Simulation summary

- bare Ta(110) surface, surface Ta atom (bonded to 10 Ta, and to O of the adsorbate; 0.1 Å above the adsorbate-free surface's top heavy atom; one of 7 alike) beside reacted RuO4 (split into ORu (on Ta) and 3 × O (on Ta)), areal coverage of 0.81 per square nanometer: RPBE ΔSCF on r2SCAN+rVV10 geometries (remark: its lab check passed, but had no case like this; other products may be lower) Ta 4f7/2 binding energy (referenced to the Fermi level, calibrated to one measured line) 22.25 eV, E$_B$(Ta 4f7/2) − E$_B$(substrate Ta 4f7/2) 0.68 eV